Calculated properties

HSE06 hybrid DFT gives F_O in a-InGaZnO₄ (cooling rate 3 K/ps) (at an O site originally bonded to Zn at 1.99 Å, In at 2.03 Å, In at 2.05 Å) (remark: a learned potential made the glass; not checked against measurements; one site in one model) a Fermi level, counted upwards from the conduction band minimum, at which the ion takes two electrons and parts into a neutral O vacancy and a distant ion (charge +1) of 0.28 eV.
r2SCAN+rVV10 on r2SCAN geometries predicts that one impact of a neutral 25 eV Cl atom on ML MoS₂ (incident along the normal, on a line that passes 1.44 Å from S at the top and 1.89 Å from S at the top, slab at 0 K, at the moment of the greatest force on the projectile) (remark: not checked against measurements; one trajectory, not a mean) has a potential energy (relative to the slab at rest and the projectile far away) of 9.65 eV.